{"compound": "low-cristobalite SiO2(101) with 4.9 F per nm²", "system": "ligand transfer F* + CCl4 → Cl* + CFCl3, which hands Cl to a top Si atom (originally bonded to 3 O and 1 F), in-plane supercell area: 1.63 nm2", "method": "HSE06-D3(BJ)//r2SCAN+rVV10 with a ωB97M-V cluster correction", "remark": "r2SCAN+rVV10 missed its lab check on barriers; the saddle may be that of another motion", "activation energy from the adsorbed state [eV]": 2.61, "transition state energy with respect to the separated reactants [eV]": 2.23, "transition-state energy relative to the adsorbed products [eV]": 2.31, "largest cumulative energy rise from any state to a later one on the reaction and desorption pathway [eV]": 2.61}
{"compound": "Ge(111), with one H on each top Ge atom", "system": "etch step (*Ge)SiHF2 + HF(g) + H2O(g) → *GeH + H2O(g) + SiHF3(g) (HF breaking the last Si-Ge back bond, with H2O as the proton's relay), 1.25 nm² cell", "method": "RPBE//r2SCAN+rVV10", "remark": "r2SCAN+rVV10 missed its lab check on barriers; a lower path may exist; other bonds change too", "activation energy from the adsorbed state [eV]": 1.18, "TS energy relative to isolated reactants [eV]": 1.06, "backward activation energy Ea,b (adsorbed products as reference) [eV]": 2.27}